Simulation summary

According to r²SCAN-D4//rev-vdW-DF2, solid-phase SiBr4 (molecular crystal, space group Pa-3, 8 formula units per primitive cell) (remark: the same calculation in rev-vdW-DF2 missed its lab check on differences between like compounds; melting and decomposition are ignored) has a log₁₀[p_vap(-50 °C)/Pa] of 2.1, a log₁₀[p_vap(0 °C)/Pa] of 4.2, a log₁₀[p_vap(25 °C)/Pa] of 4.9, a log₁₀[p_vap(50 °C)/Pa] of 5.6 and a T_sub(P_vap = 1 Torr) of 224 K.